Calculated properties

SevenNet-0+D3(BJ) (machine-learned potential) run on B2Ba2CaSe4Te2 [#2] finished: bulk modulus B0 = 29 GPa
PBEsol run on BaAuIn2Si [I4mm] finished: bulk modulus B0 = 62 GPa
PBEsol run on Mn2CoSn3 [Cmmm] finished: bulk modulus B0 = 124 GPa
PBEsol run on IrKS2 [#164] finished: bulk modulus B0 = 78 GPa
PBEsol run on Ag2HPS4 [P1] finished: bulk modulus B0 = 31 GPa
CAM-B3LYP run on Cd2Mg2SSe3 [#38] finished: bulk modulus B0 = 54 GPa
PBEsol run on Al2MoRu3 [#123] finished: bulk modulus B0 = 243 GPa
MACE-MPA-0 (machine-learned potential) run on ZrPdGe [P-62m] finished: bulk modulus B0 = 141 GPa
PBEsol run on Al2CuHf2Pd [#12] finished: bulk modulus B0 = 147 GPa
PBEsol run on YScCSe [P-6m2] finished: bulk modulus B0 = 113 GPa
PBEsol run on InSi3C3N [Pm] finished: bulk modulus B0 = 200 GPa
PBEsol run on As2Ga2InSb [#44] finished: bulk modulus B0 = 57 GPa
HSE06 run on Y3Ni2Au [P4/mmm] finished: bulk modulus B0 = 87 GPa
PBEsol run on BVO4 [I41/amd] finished: bulk modulus B0 = 274 GPa
PBEsol run on Hg2SSe [#156] finished: bulk modulus B0 = 55 GPa
HSE06 run on InGa3Sb2As2 [Amm2] finished: bulk modulus B0 = 57 GPa
r2SCAN run on GaIr2Mg [#123] finished: bulk modulus B0 = 208 GPa
PBEsol run on V2Cu3 [I4/mmm] finished: bulk modulus B0 = 182 GPa
PET-MAD-S 1.6 (machine-learned potential) run on AgSiSr [#119] finished: bulk modulus B0 = 54 GPa
PBEsol run on Al4Li3SiSr2 [#115] finished: bulk modulus B0 = 42 GPa
PET-MAD-S 1.6 (machine-learned potential) run on AsGa2InSb2 [#8] finished: bulk modulus B0 = 50 GPa
PET-OMat-S (machine-learned potential) run on CN2VZr2 [#8] finished: bulk modulus B0 = 219 GPa
r2SCAN run on Ni3Sr2 [#71] finished: bulk modulus B0 = 49 GPa
HISS run on AlLaSSe [#6] finished: bulk modulus B0 = 55 GPa
PBEsol run on F5H3Sr4 [#215] finished: bulk modulus B0 = 59 GPa
PBEsol run on CuYZr [#129] finished: bulk modulus B0 = 79 GPa
PBEsol run on CN3Ta3V [#156] finished: bulk modulus B0 = 339 GPa
SevenNet-l3i5 (machine-learned potential) run on Ir2Ag3 [R-3m] finished: bulk modulus B0 = 152 GPa
PBEsol run on Hf2ZrTi3Nb3Ga3 [Cmm2] finished: bulk modulus B0 = 130 GPa
PET-MAD-S 1.6 (machine-learned potential) run on C3Ta2V2 [#160] finished: bulk modulus B0 = 242 GPa
PBEsol run on Hg5SeTe4 [R3m] finished: bulk modulus B0 = 43 GPa
HSE12 run on AgInLiZn [#216] finished: bulk modulus B0 = 59 GPa